Calculated properties

1. Ba3AsN (P63/m, hexagonal): hybrid DFT (HSE06) theoretical minimum direct band gap 1.87 eV, crystallographic density D_x 5.37 g/cm^3
2. Mg3SbAs (C2/m, monoclinic): r2SCAN+rVV10 crystallographic density D_x 3.21 g/cm^3, energy above the lowest-energy combination of other phases 54 meV/atom, cohesive energy 2.84 eV atom⁻¹
3. Gd2HfOs6 (R-3m, rhombohedral): DFT (r2SCAN) enthalpy of formation -0.3 eV atom⁻¹
4. Sr2Ta3O9 (P4/mmm): DFT (r2SCAN) cell volume per atom 14 Å3/atom